First-principles data

## HfTa$_{3}$C$_{4}$ in No. 215
PBEsol results
bulk modulus B$_{0}$: 221 GPa

## ferroelectric lithium metaniobate
PBE results
bulk modulus B$_{0}$: 103 GPa
measured: bulk modulus = 112 GPa

## Cd$_{6}$Se$_{3}$Te$_{2}$S in No. 8
Stillinger-Weber (force field) results
bulk modulus B$_{0}$: 50 GPa

## NbW$_{2}$Mo$_{2}$ in No. 42
PET-OMat-S (machine-learned potential) results
bulk modulus B$_{0}$: 252 GPa

## PdCoIr$_{2}$Si$_{8}$ in No. 65
MACE-MPA-0 (machine-learned potential) results
bulk modulus B$_{0}$: 168 GPa

## Cd$_{2}$HgZn$_{5}$S$_{8}$ in No. 6
PET-OMat-S (machine-learned potential) results
bulk modulus B$_{0}$: 61 GPa

## InAlO$_{3}$ in No. 161
PBEsol results
bulk modulus B$_{0}$: 181 GPa

## dipotassium monoxide in No. 147
SevenNet-0 (machine-learned potential) results
bulk modulus B$_{0}$: 15 GPa

## Sc$_{2}$AlGaN$_{4}$ in No. 8
PET-MAD-S 1.6 (machine-learned potential) results
bulk modulus B$_{0}$: 209 GPa

## Cd2SeTe in P3m1
PBEsol results
bulk modulus B$_{0}$: 45 GPa

## Hf$_{4}$Zr$_{2}$Ni$_{3}$Pt$_{3}$Ge$_{6}$ in No. 25
PET-OMat-S (machine-learned potential) results
bulk modulus B$_{0}$: 139 GPa

## Ag3TaS2Te2 in Cmm2
PET-OMat-S (machine-learned potential) results
bulk modulus B$_{0}$: 21 GPa

## MgCdZn$_{2}$O$_{4}$ in No. 156
MACE-MPA-0 (machine-learned potential) results
bulk modulus B$_{0}$: 108 GPa

## Al$_{4}$Sb$_{3}$As in No. 215
PBEsol results
bulk modulus B$_{0}$: 58 GPa

## Ba$_{3}$Sr in No. 225
PBEsol results
bulk modulus B$_{0}$: 10 GPa

## Cr$_{2}$Ti$_{2}$HfZrN$_{6}$ in No. 5
MACE-MPA-0 (machine-learned potential) results
bulk modulus B$_{0}$: 220 GPa